DFT results

Formula; Space group; Functional; Remark; ΔE_mix vs. R3 Ga4Al2N3AsP2 and R3 In4Al2N3AsP2 [meV per atom]
In2Ga2Al2N3AsP2; P1; LDA; doubtful: it includes the strain energy of another functional's geometry; -48.33